Formula & Symmetry & System & Functional & Remark & Result \\
\hline
tetragonal ordered In₀.₅Al₀.₅P & P4̄m2, no. 115 & ε_[110] = -1%, uniaxial & GFN1-xTB (tight binding) & - & E_strained − E_unstrained 0.417 meV/atom; σ_uniaxial (tensile > 0) -0.557 GPa \\
tetragonal BaSrHf₂O₆ & P4/mmm, no. 123 & -1.5% (001) biaxial strain & PBEsol & doubtful & E_strained − E_unstrained 8.786 meV/atom \\
LiCaSb & P4/nmm & +1% biaxial strain in the (001) plane & PBEsol & - & E_strained − E_unstrained 0.975 meV/atom; mean biaxial stress (tension positive) 0.715 GPa \\
zinc blende carborundum & - & ε_[001] = -1%, uniaxial & MACE-MPA-0 (machine-learned potential) & - & E_strained − E_unstrained 0.805 meV/atom; σ_uniaxial (tensile > 0) -2.425 GPa \\
rhombohedral barium titanium oxide & - & +3% (0001) biaxial strain & PBE & - & E_strained − E_unstrained 18.66 meV/atom; mean biaxial stress (tension positive) 6.680 GPa \\
trigonal Mg₂ZnO₃ & P3m1, no. 156 & -2.4% (0001) biaxial strain & rigid-ion Morse (force field) & - & E_strained − E_unstrained 6.870 meV/atom; mean biaxial stress (tension positive) -4.082 GPa \\
trigonal ordered Cd₀.₂₅Zn₀.₇₅O & P3m1, no. 156 & ε_[0001] = +1.5%, uniaxial & PBEsol & - & E_strained − E_unstrained 1.232 meV/atom; σ_uniaxial (tensile > 0) 2.162 GPa \\
rutile titania & - & -0.75% (100) biaxial strain & PBEsol & - & E_strained − E_unstrained 1.222 meV/atom; mean biaxial stress (tension positive) -2.305 GPa \\
Pt & Fm-3m & -1.5% biaxial strain in the (001) plane & MEAM (force field) & - & E_strained − E_unstrained 5.867 meV/atom; mean biaxial stress (tension positive) -4.342 GPa \\
orthorhombic BaPbZr₂O₆ & Pmm2, no. 25 & ε_[001] = -1.6%, uniaxial & PBEsol & - & E_strained − E_unstrained 2.441 meV/atom; σ_uniaxial (tensile > 0) -3.442 GPa \\
orthorhombic ordered Ge₀.₅Si₀.₅O₂ & Cmmm, no. 65 & +1.5% [100] uniaxial strain, lateral dimensions fixed & rigid-ion Morse (force field) & - & E_strained − E_unstrained 2.746 meV/atom; σ_uniaxial (tensile > 0) 6.441 GPa \\
trigonal TiMoS₃Se & P3m1, no. 156 & ε_[112̄0] = -1.5%, uniaxial & GFN1-xTB (tight binding) & doubtful: it relaxed to a cell whose proportions differ from the given one's by over 8% & E_strained − E_unstrained 1.349 meV/atom; σ_uniaxial (tensile > 0) -1.645 GPa \\
rhombohedral ordered Ta₀.₇₅Nb₀.₂₅C & R3̄m, no. 166 & +3% biaxial (0001) strain at constant perpendicular cell length & LDA & doubtful & E_strained − E_unstrained 46.13 meV/atom \\
monoclinic In₃Al₃As₂Sb₄ & Cm, no. 8 & ε_[001] = +2.25%, uniaxial & SevenNet-0 (machine-learned potential) & - & E_strained − E_unstrained 2.090 meV/atom; σ_uniaxial (tensile > 0) 0.955 GPa \\
WSSe & Pm & -3.6% biaxial strain in the (001) plane, other dimensions held & GFN1-xTB (tight binding) & - & E_strained − E_unstrained 34.79 meV/atom; mean biaxial stress (tension positive) -9.388 GPa \\
tetragonal strontium titanium oxide & I4/mcm, no. 140 & ε_[001] = -1%, uniaxial & PBEsol+U & - & E_strained − E_unstrained 1.144 meV/atom; σ_uniaxial (tensile > 0) -2.870 GPa \\
tetragonal Fe₉PtPd₂ & P4/mmm, no. 123 & +1% (001) biaxial strain & MACE-MPA-0 (machine-learned potential) & - & E_strained − E_unstrained 0.336 meV/atom; mean biaxial stress (tension positive) 0.375 GPa \\
tetragonal CaCu₂O₄ & I4₁/a, no. 88 & -4.5% (001) biaxial strain & r2SCAN & - & E_strained − E_unstrained 33.76 meV/atom; mean biaxial stress (tension positive) -11.34 GPa \\
chromite (FeCr₂O₄) & - & -2% (001) biaxial strain & MACE-MPA-0 (machine-learned potential) & - & E_strained − E_unstrained 5.209 meV/atom; mean biaxial stress (tension positive) -3.760 GPa \\
hexagonal CaMg₁₄Nb & P6̄m2, no. 187 & -0.8% (0001) biaxial strain & PET-OMat-S (machine-learned potential) & - & E_strained − E_unstrained 0.853 meV/atom; mean biaxial stress (tension positive) -0.744 GPa \\
rhombohedral V₂CO & R3̄m, no. 166 & -3% (0001) biaxial strain & SevenNet-l3i5 (machine-learned potential) & - & E_strained − E_unstrained 18.72 meV/atom; mean biaxial stress (tension positive) -11.35 GPa \\
trigonal NbSeTe & P3m1, no. 156 & +1.5% (0001) biaxial strain & PBE+D3(BJ) & - & E_strained − E_unstrained 4.751 meV/atom; mean biaxial stress (tension positive) 2.377 GPa \\
tetragonal calcium titanium oxide & - & ε_[100] = +0.75%, uniaxial & rigid-ion Morse (force field) & - & E_strained − E_unstrained 0.471 meV/atom; σ_uniaxial (tensile > 0) 1.792 GPa \\
monoclinic Ru₂GaP & P2₁, no. 4 & ε_[001] = -3%, uniaxial & MACE-MPA-0 (machine-learned potential) & - & E_strained − E_unstrained 5.761 meV/atom; σ_uniaxial (tensile > 0) -4.504 GPa \\
orthorhombic ordered Hf₀.₇₅Zr₀.₂₅O₂ & Amm2, no. 38 & ε_[100] = +0.8%, uniaxial & PBEsol & - & E_strained − E_unstrained 0.501 meV/atom; σ_uniaxial (tensile > 0) 1.940 GPa \\
wurtzite aluminium nitride & P6₃mc, no. 186 & +2% [112̄0] uniaxial strain, lateral dimensions fixed & PET-MAD-S 1.6 (machine-learned potential) & - & E_strained − E_unstrained 4.851 meV/atom; σ_uniaxial (tensile > 0) 7.268 GPa \\
monoclinic Ge₄S₂SeTe & Pm, no. 6 & -2% (001) biaxial strain & rev-vdW-DF2 & doubtful & E_strained − E_unstrained 6.616 meV/atom \\
monoclinic ZrSiC₂ & Cm, no. 8 & ε_[001] = -3%, uniaxial & PBE & - & E_strained − E_unstrained 11.50 meV/atom; σ_uniaxial (tensile > 0) -9.884 GPa \\
trigonal Ge₅Si₂C & P3m1, no. 156 & ε_[112̄0] = +1.5%, uniaxial & MACE-MPA-0 (machine-learned potential) & - & E_strained − E_unstrained 1.364 meV/atom; σ_uniaxial (tensile > 0) 1.486 GPa \\
rhombohedral ordered Sn₀.₅Ge₀.₅Se & R3̄m, no. 166 & +1% biaxial (0001) strain at constant perpendicular cell length & PBEsol+SOC & - & E_strained − E_unstrained 1.980 meV/atom; mean biaxial stress (tension positive) 1.304 GPa \\
monoclinic CdAsTe₃ & C2/m, no. 12 & -2% (001) biaxial strain & PBE+D3(BJ) & - & E_strained − E_unstrained 5.017 meV/atom; mean biaxial stress (tension positive) -1.276 GPa \\
trigonal In₂AlSb₃ & P3m1, no. 156 & ε_[112̄0] = +2%, uniaxial & LDA & - & E_strained − E_unstrained 2.270 meV/atom; σ_uniaxial (tensile > 0) 1.278 GPa \\